According to TPSS, TiRuRhAl in F-43m (under biaxial strain of +2.4% in the (110) plane, other dimensions fixed) has a calculated band gap of 0.00 eV.

At the r2SCAN+rVV10 level, FeOI in P2/c shows a net magnetic moment of 0.00 μB/atom.